Computed values

Task: estimate the DFT-r2SCAN result for Ag2Cu2Al (space group R3m) (-0.8% biaxial strain in the (0001) plane).
Answer: D(E) averaged from about 0.2 eV below to about 0.2 eV above E_F 0.274 states/eV per atom

Task: estimate the DFT (LDA) result for cubic titanium carbide.
Answer: bulk modulus B 285 GPa
When it is measured, the bulk modulus is 240.1 GPa.

Task: estimate the DFT-PBEsol result for a two-dimensional structure of hafnium platinum selenide HfPtSe10 (on the lattice of HfZrSe10) (remark: doubtful).
Answer: vacuum work function 5.11 eV

Task: estimate the PBEsol+SOC result for B2 Rh6 Sn5 (space group P-62m) (+1.6% uniaxial strain along [11-20]).
Answer: calculated band gap 0.00 eV

Task: estimate the HSE06@PBE result for Br1 Cd1 Cs1 I2 (space group Pmmm) (-1.2% uniaxial strain along [010]).
Answer: calculated band gap 2.24 eV

Task: estimate the DFT-PBE result for δ-tantalum nitride.
Answer: crystallographic density D_x 15.04 g/cc, average nearest-neighbor distance 2.208 Å, a-axis lattice constant 4.416 Å and average distance from the Ta site to its 6 nearest neighbors 2.208 Å
When TaN (Fm-3m) is measured, the density is 15.6 g/cm³ (δ, fcc) and a = 4.336 Å (δ, fcc).

Task: estimate the rev-vdW-DF2 result for Ge3 Se4 Sn1 (space group Pm) (+3% biaxial strain in the (001) plane, other dimensions held).
Answer: calculated band gap 0.82 eV

Task: estimate the PET-MAD-S 1.6 (machine-learned potential) result for Cd8 S1 Se3 Te4 (space group C2/m).
Answer: bulk modulus B 58 GPa

Task: estimate the DFT (LDA) result for NbTiS4 (space group P-6m2).
Answer: D(E) averaged from about 0.2 eV below to about 0.2 eV above E_F 0.560 states/eV per atom

Q: What does DFT-PBE give for C1 Si3 Sn4 (space group Pm)?
A: The crystallographic density D_x is 5.269 g/cc, the average nearest-neighbor distance is 2.310 Å, the a-axis lattice constant is 6.681 Å, the unit-cell parameter b is 3.196 Å, the lattice constant c is 8.644 Å and the cell angle beta (conventional cell) is 102.8 deg.

Task: estimate the DFT-PBEsol result for a sheet of MoSTe (+1.5% biaxial strain in its plane) (remark: without LO-TO splitting).
Answer: highest-frequency Γ mode without LO–TO splitting 410 cm-1

Task: estimate the DFT-r2SCAN result for the cadmium zinc mercury telluride Cd4ZnHgTe6 (space group Pm).
Answer: shortest bond length from Te to its first coordination sphere 2.658 Å and longest center-to-vertex distance in the Te coordination polyhedron 2.868 Å